First-principles data

1. tetragonal Ga₄PAsSb₂ (I4̄): r²SCAN (remark: doubtful) electron effective mass 0.16 m_e
2. monoclinic ScInN₂ (C2): GGA-PBE electron effective mass 0.16 m_e
3. orthorhombic KAgAl₂F₈ (Cmmm): GGA-PBEsol electron effective mass 0.66 m_e
4. tetragonal Ge₂HfZrO₆ (P4mm): GGA-PBE electron effective mass 0.59 m_e